Simulation summary

| Compound | Symmetry | Method | Remark | Energy of mixing from Ga4AlBN4Sb2 and Ga4AlBN4Bi2 in the Cm structure [meV/atom] |
|---|---|---|---|---|
| Ga4AlBN4BiSb | Cm | HISS | doubtful: it includes the strain energy of another functional's geometry | 43.62 |